Computed values

Within HSE06 ΔSCF on r²SCAN+rVV10 geometries, a surface Hf atom (bonded to 6 O, and to N of the adsorbate; 1.0 Å below the adsorbate-free surface's top heavy atom) beside the adsorbed product of the step O-H* + Sn(NMe2)4 → O-Sn(NMe2)3* + HNMe2 on hydroxylated (001) surface of monoclinic HfO₂ with 7.6 bridging OH groups per nm² (coverage 0.95 per nm²) (remark: its lab check passed, but had no case like this; its calibration, in a metal, may not carry over; the product may have lower forms; less sure for a transition metal in a compound) is found to have a core-level Hf 4f7/2 binding energy (from the vacuum level of the adsorbate-free surface, calibrated to one measured line) of 21.35 eV.